Computed values

At the PBEsol level, Li2ZrGeN2O2 in Pmm2 (remark: doubtful) shows a reciprocal of the direction-averaged inverse hole effective mass of 0.758 m0. According to r²SCAN, hexagonal-diamond germanium (2H diamond input geometry) has an energy difference ΔE relative to the diamond-type (A4) structure of 19.15 meV/atom. According to HSE06, tetragonal BaSrCa2Sb2O in I4mm (-2.4% biaxial strain parallel to (001)) has a calculated E_gap of 1.1 eV. At the AM05+SOC level, cubic WMnMoAl in F-43m (in the unit cell of WMnFeAl) shows a density of states within about 0.2 eV of the Fermi energy of 0.979 states/eV per atom and a maximum local spin moment of 0.001 Bohr magnetons.